Computed values

We ran PBE on YLaO3 (P3m1, #156) (at p = 6 GPa) and found that its hole eff. mass (directional harmonic avg.) is 1.097 m_0.
We ran PBE on Ti2PtAl (P3m1) and found that its N(E) within ~0.2 eV of E_F is 0.780 states/eV per atom and its mean Fermi speed is 2.451 10⁵ m/s.
We ran PBEsol on MgBeSe2 (P3m1) and found that its effective mass of electrons is 0.21 m_0.
When Al2CuPt (P3m1, #156) is calculated with PBEsol, the bulk resistivity at room temperature is 8.4 uOhm cm.
When Na2Te (Fm-3m, #225) is calculated with PBEsol, the lattice constant a is 7.241 Å, the ρ is 3.037 g/cm^3, the mean nearest-neighbour distance is 3.135 Å, the distance from tellurium to the closest atom in its first coordination shell is 3.135 Å and the longest Te bond length in the first coordination shell is 3.135 Å. As measured, it has a = 7.329 Å (antifluorite) and a density of 2.9 g/cm³.
We ran PBEsol on AgCo2W (P4/mmm, #123) and found that its bulk modulus B_0 is 252 GPa.
We ran LDA on TiZrC (R3m, #160) and found that its volume per atom is 14.4 Å^3/atom.
When layered RhLiO2 (R-3m, #166) is calculated with PBE, the softest optical mode frequency at q = 0 (negative if unstable) is 115.2 1/cm, the mean clamped-ion dielectric constant is 7.433 and the orientationally averaged refractive index in the long-wavelength limit is 2.726.
When Al2BP3 (I-4m2, #119) is calculated with HSE06, the computed VBM–CBM gap is 1.59 eV.
When CuAu-ordered Ga0.5Al0.5As (uniaxial [001] strain of -2.4%) is calculated with HSE06@PBE, the computed VBM–CBM gap is 1.68 eV.
We ran optB86b-vdW on ZnNaSb (P4/nmm, #129) (at p = 2 GPa) and found that its computed VBM–CBM gap is 0.00 eV.
We ran PBE on ordered In0.5Al0.5N (R3m, #160) (biaxial ε_∥ = +3%, (0001) plane) and found that its effective mass of electrons is 0.12 m_0.